First-principles data

crystal	space group	system	method	density of states N(E) averaged over approximately EF ± 0.4 eV [states/eV per atom]	spin polarization around the Fermi energy [%]	highest spin magnetic moment among all atomic sites [μB]
FePt5	Cmmm	spins ferromagnetic	LDA	1.027	-20.41	3.136